α-NaAlO2 (R-3m), neutral H interstitial, 52-atom cell by DFT-LDA (remark: doubtful) → calculated widest gap near the Fermi level 1.859 eV